Simulation summary

TASK predicts that an O vacancy with added H near the interface of amorphous SiO2 on amorphous InGaZnO4 (1.6 Å into the amorphous SiO2 from interface 1) (remark: one site in one model; shallow levels aren't counted; the passivant doesn't stay bonded at the defect) has a stable charge state at the VBM of amorphous InGaZnO4 of 3 e and a most stable charge state when EF lies at the CBM of a-InGaZnO4 of 1 e.